DFT results

1. amorphous InGaZnO4 of low density (5.53 g/cm³), H atom (neighbours Zn at 1.78 Å (which has 4 O), In at 2.15 Å (6 O); nearest O at 2.10 and 2.46 Å) at interstitial H (charge 0; as H on metal; nearest metals Zn at 1.8 Å, In at 2.2 Å, In at 3.0 Å, Zn at 3.1 Å and Zn at 3.3 Å): r2SCAN (remark: a learned potential made the glass; the structure isn't a minimum in HSE06; this form is never the stable one in HSE06) Ns↑ − Ns↓ in the atom's PAW sphere 0.216 electrons